formula & symmetry & system & functional & remark & result \\
\hline
TiSi & No. 62 & [001](010) slip, interplanar spacing at the slip plane 1.82 Å, lattice parameters b < c < a & PBEsol on r2SCAN geometries & not checked against measurements & unstable stacking fault energy (relaxed only along the normal) 2265 mJ/m² \\
ZnTe & No. 216 & 1/2[1$\bar{1}$0](111) slip, slip between the closely spaced atomic planes (glide set) & LDA on r2SCAN geometries & not checked against measurements & unstable stacking fault energy (relaxed only along the normal) 2214 mJ/m² \\
GaSb & No. 216 & 1/6[11$\bar{2}$](111) slip, glide set, on the plane adjacent to a pre-existing intrinsic stacking fault, as in twinning & r²SCAN & not checked against measurements & unstable stacking fault energy (relaxed only along the normal, relative to the perfect crystal) 1136 mJ/m²; fraction of the slip at the energy's maximum (relaxed only along the normal) 0.5; greatest restoring stress (relaxed only along the normal) 14.77 GPa; fault energy after the whole slip (relaxed only along the normal, relative to the perfect crystal) 48.9 mJ/m² \\
Ni3Ga & Pm-3m & slip by 1/6[11-2] on (111), between atomic planes 2.04 Å apart & r²SCAN & not checked against measurements & unstable stacking fault energy (relaxed only along the normal) 247 mJ/m²; fraction of the slip at the energy's maximum (relaxed only along the normal) 0.55; greatest restoring stress (relaxed only along the normal) 4.85 GPa; fault energy after the whole slip (relaxed only along the normal) 217 mJ/m² \\
ZnS & No. 216 & 1/2[1$\bar{1}$0](111) slip, slip between the closely spaced atomic planes (glide set) & r²SCAN & not checked against measurements & unstable stacking fault energy (relaxed only along the normal) 2833 mJ/m²; fraction of the slip at the energy's maximum (relaxed only along the normal) 0.5; greatest restoring stress (relaxed only along the normal) 26.50 GPa \\
RuAl & No. 221 & [001](110) slip, 3% compressive strain normal to the plane, including the work done against the constant normal stress & PBEsol on r2SCAN geometries & not checked against measurements; the true top may lie between two points & unstable stacking fault energy (also relaxed sideways) 1227 mJ/m² \\
SiC & No. 186 & 1/3[$\bar{1}$100](0001) slip, 4H polytype, glide set, p = 2×10²⁰ cm⁻³ (free holes) & r²SCAN & not checked against measurements & unstable stacking fault energy (relaxed only along the normal) 2987 mJ/m²; fraction of the slip at the energy's maximum (relaxed only along the normal) 0.5; greatest restoring stress (relaxed only along the normal) 53.11 GPa; fault energy after the whole slip (relaxed only along the normal) 14.8 mJ/m² \\
NbAs & No. 109 & [1$\bar{1}$0](001) slip, glide plane in the 1.97 Å interlayer gap & PBEsol on r2SCAN geometries & not checked against measurements & unstable stacking fault energy (relaxed only along the normal) 1574 mJ/m² \\
GaP & No. 216 & 1/2[1$\bar{1}$0](111) slip, shuffle set, 2% biaxial tensile strain in the slip plane & PBEsol on r2SCAN geometries & not checked against measurements & unstable stacking fault energy (also relaxed sideways) 1305 mJ/m² \\
AlAs & No. 216 & 1/6[11$\bar{2}$](111) slip, glide set, biaxially compressed by 2% parallel to the slip plane & r²SCAN & not checked against measurements & unstable stacking fault energy (relaxed only along the normal) 1450 mJ/m²; fraction of the slip at the energy's maximum (relaxed only along the normal) 0.5; greatest restoring stress (relaxed only along the normal) 20.79 GPa; fault energy after the whole slip (relaxed only along the normal) 16.9 mJ/m² \\
BN & No. 216 & 1/6[11$\bar{2}$](111) slip, glide set, 3% compressive strain normal to the slip plane, including the work done against the constant normal stress & LDA on r2SCAN geometries & not checked against measurements & unstable stacking fault energy (relaxed only along the normal) 4056 mJ/m²; fault energy after the whole slip (relaxed only along the normal) 328 mJ/m² \\
BAs & No. 216 & 1/2[1$\bar{1}$0](111) slip, shuffle set, normal strain of −3% (negative = compressive), energies as enthalpies at that constant normal stress & r²SCAN & not checked against measurements & unstable stacking fault energy (relaxed only along the normal) 3425 mJ/m²; fraction of the slip at the energy's maximum (relaxed only along the normal) 0.5; greatest restoring stress (relaxed only along the normal) 35.02 GPa \\
Ru & No. 225 & 1/6[11$\bar{2}$](111) slip, 3% compressive strain normal to the plane, including the work done against the constant normal stress & RPBE on r2SCAN geometries & not checked against measurements & unstable stacking fault energy (relaxed only along the normal) 584 mJ/m²; fault energy after the whole slip (relaxed only along the normal) -753 mJ/m² \\
InP & P63mc & slip by 1/3[-1-123] on (11-22), between atomic planes 1.33 Å apart & HSE06 on r2SCAN geometries & not checked against measurements & unstable stacking fault energy (also relaxed sideways) 1510 mJ/m² \\
BeO & No. 186 & 1/3[$\bar{1}$2$\bar{1}$0](10$\bar{1}$0) slip, interplanar spacing at the slip plane 1.54 Å, 2% biaxial tensile strain in the slip plane & r²SCAN & not checked against measurements & unstable stacking fault energy (also relaxed sideways) 2422 mJ/m²; fraction of the slip at the energy's maximum (also relaxed sideways) 0.5 \\
Si & No. 227 & 1/2[1$\bar{1}$0](111) slip, on the shuffle plane, hole density n$_h$ = 2×10²⁰ /cm³ (free carriers) & r²SCAN & not checked against measurements & unstable stacking fault energy (also relaxed sideways) 1751 mJ/m²; fraction of the slip at the energy's maximum (also relaxed sideways) 0.5 \\
WSi2 & I4/mmm & slip by [100] on (013), between atomic planes 2.00 Å apart & r²SCAN & not checked against measurements & unstable stacking fault energy (relaxed only along the normal) 3319 mJ/m²; fraction of the slip at the energy's maximum (relaxed only along the normal) 0.5; greatest restoring stress (relaxed only along the normal) 31.62 GPa \\
InAs & F-43m & slip by 1/6[11-2] on (111), in the glide set, with 2×10²⁰ free electrons per cm³ & LDA on r2SCAN geometries & not checked against measurements & unstable stacking fault energy (relaxed only along the normal) 1099 mJ/m²; fault energy after the whole slip (relaxed only along the normal) 38.3 mJ/m² \\
BeTe & No. 216 & 1/2[1$\bar{1}$0](111) slip, slip between the closely spaced atomic planes (glide set) & PBEsol on r2SCAN geometries & not checked against measurements & unstable stacking fault energy (also relaxed sideways) 919 mJ/m² \\
CdTe & No. 216 & 1/2[110](001) slip, glide plane in the 1.64 Å interlayer gap & HSE06 on r2SCAN geometries & not checked against measurements & unstable stacking fault energy (relaxed only along the normal) 1057 mJ/m² \\
Ge & Fd-3m & slip by 1/2[1-10] on (111), in the shuffle set, with 2×10²⁰ free electrons per cm³ & LDA on r2SCAN geometries & not checked against measurements & unstable stacking fault energy (also relaxed sideways) 1110 mJ/m² \\
TiC & No. 225 & 1/2[1$\bar{1}$0](111) slip & r²SCAN & not checked against measurements & unstable stacking fault energy (relaxed only along the normal) 3825 mJ/m²; fraction of the slip at the energy's maximum (relaxed only along the normal) 0.5; greatest restoring stress (relaxed only along the normal) 39.74 GPa \\
TiB$_2$ & No. 191 & [0001](11$\bar{2}$0) slip, glide plane in the 1.51 Å interlayer gap & r²SCAN & not checked against measurements & unstable stacking fault energy (also relaxed sideways) 4496 mJ/m²; fraction of the slip at the energy's maximum (also relaxed sideways) 0.5 \\
Cu$_3$Au & No. 221 & 1/2[1$\bar{1}$0](111) slip, interplanar spacing at the slip plane 2.22 Å, 3% tensile strain normal to the slip plane, work against the constant normal stress included & r²SCAN & not checked against measurements & unstable stacking fault energy (relaxed only along the normal) 379 mJ/m²; fraction of the slip at the energy's maximum (relaxed only along the normal) 0.53; greatest restoring stress (relaxed only along the normal) 4.31 GPa; fault energy after the whole slip (relaxed only along the normal) 109 mJ/m² \\